| Compound | Space group | System | Theory | Remark | E_form [eV] |
|---|---|---|---|---|---|
| Sc6Sb5Se | C2/m | neutral Sc vacancy (site 1 of 2), 36-atom cell, from the pure elements | DFT-HSE06 | doubtful: it includes the strain energy of another functional's geometry | 2.9 |